We ran HSE06 on an Al–La defect pair (AlZr–LaZr) in monoclinic zirconium oxide (remark: the host may rearrange around Al_Zr–La_Zr(0)) and found that its binding energy (positive if they attract) (between neutral defects) is 2.06 eV.
We ran HSE06 on an Al–Cu defect pair (Al_{Si}–Cuᵢ) in alpha-quartz silicon(IV) oxide in P3₂21, trigonal (remark: the host may rearrange around Al_Si–Cu_i(-2); the host may rearrange around Cu_i(-1)) and found that its binding energy (positive if they attract) (Al_Si(-1) + Cu_i(-1) → Al_Si–Cu_i(-2)) is -0.41 eV.
We ran r2SCAN on a F–N defect pair (FO–NO) in sapphire (aluminium oxide) and found that its binding energy (positive if they attract) (F_O(+1) + N_O(+2) → F_O–N_O(+3)) is -0.61 eV, its binding energy (positive if they attract) (F_O(+1) + N_O(+1) → F_O–N_O(+2)) is -0.38 eV, its binding energy (positive if they attract) (F_O(+1) + N_O(0) → F_O–N_O(+1)) is 0.16 eV, its binding energy (positive if they attract) (F_O(+1) + N_O(-1) → F_O–N_O(0)) is 0.74 eV and its binding energy (positive if they attract) (F_O(-1) + N_O(-1) → F_O–N_O(-2)) is -0.06 eV.
We ran HSE06 on an Al–C defect pair (AlSi–CSi) in 4H-carborundum and found that its binding energy (positive if they attract) (Al_Si(0) + C_Si(0) → Al_Si–C_Si(0)) is 0.23 eV and its binding energy (positive if they attract) (Al_Si(-1) + C_Si(0) → Al_Si–C_Si(-1)) is 0.00 eV.
When an Al–N defect pair (AlHf–NO) in monoclinic hafnium dioxide is calculated with r2SCAN, the binding energy (positive if they attract) (Al_Hf(-1) + N_O(+4) → Al_Hf–N_O(+3)) is 3.02 eV and the binding energy (positive if they attract) (Al_Hf(-1) + N_O(-1) → Al_Hf–N_O(-2)) is -0.33 eV.
When a Sn–Ti defect pair (SnGa–TiGa) in β-gallia is calculated with r2SCAN, the binding energy (positive if they attract) (Sn_Ga(+1) + Ti_Ga(+1) → Sn_Ga–Ti_Ga(+2)) is -0.36 eV and the binding energy (positive if they attract) (Sn_Ga(+1) + Ti_Ga(0) → Sn_Ga–Ti_Ga(+1)) is 0.02 eV.
We ran PBE0 on a Ge–Ge defect pair (GeAl–GeAl) in AlN (aluminium nitride) (remark: the host may rearrange around Ge_Al–Ge_Al(-2)) and found that its binding energy (positive if they attract) (Ge_Al(-1) + Ge_Al(-1) → Ge_Al–Ge_Al(-2)) is 0.08 eV.
When a Ta–vacancy defect pair (TaHf–VZr) in ordered Hf₀.₅Zr₀.₅O₂ in Pc, monoclinic (modeled as an ordered alloy) is calculated with HSE06 (remark: some electrons of Ta_Hf–v_Zr(-7) may be the host's own; Ta_Hf–v_Zr(-7) may not be converged; Ta_Hf–v_Zr can rearrange into a lower defect; some electrons of Ta_Hf(-4) may be the host's own; v_Zr can rearrange into a lower defect), the binding energy (positive if they attract) (Fermi level at the conduction band's bottom) is -1.13 eV.